Calculated properties

formula  case  method  remark  result
adlayer of cod on Al/Cu-terminated η2-CuAl(001) (axes b < c < a)  1.23 nm² cell, cod: 1,5-cyclooctadiene  optB88-vdW//rev-vdW-DF2  not checked against measurements  mean adsorption energy per adsorbate (negative if bound) (0.8 per nm²) -1.54 eV; mean adsorption energy per adsorbate (negative if bound) (1.6 per nm²) -1.57 eV; mean adsorption energy per adsorbate (negative if bound) (2.4 per nm²) -1.53 eV
CH₃ overlayer on the Al/Cu-terminated θ-CuAl₂(101) surface  surface cell area 1.41 nm²  RPBE//rev-vdW-DF2  not checked against measurements; at best metastable in rev-vdW-DF2  mean adsorption energy per adsorbate (negative if bound) (8.5 per nm²) -1.35 eV; mean adsorption energy per adsorbate (negative if bound) (9.9 per nm²) -1.19 eV
CH₂CHCHCH₂(ads) on Ir(100)  surface cell area 1.19 nm²  r2SCAN+rVV10//rev-vdW-DF2  -  mean adsorption energy per adsorbate (negative if bound) (0.8 per nm²) -3.48 eV; mean adsorption energy per adsorbate (negative if bound) (1.7 per nm²) -3.44 eV; mean adsorption energy per adsorbate (negative if bound) (2.5 per nm²) -3.33 eV; mean adsorption energy per adsorbate (negative if bound) (3.4 per nm²) -3.26 eV